Calculated properties

amorphous C<sub>96</sub>H<sub>54</sub> (a-C:H, [H] = 36 at.%), reaction C=C + NH3 → C(NH2)-CH of one molecule with one C=C bond, at one 1.35 Å bond picked as typical, with the attacked C bonded to 3 C, and the double bond's other C to 1 H and 2 C at angles of 120° and 124° to the bond, in the product by r2SCAN+rVV10 (remark: the glass is a bond-switching model) => distance from the attacked C to the double bond's other C 1.53 Å, distance between the attacked C and the N of the molecule 1.47 angstrom, distance d(N–H) between the molecule's N and the H being transferred 2.43 angstrom, distance from the double bond's other C to the transferred H 1.10 Å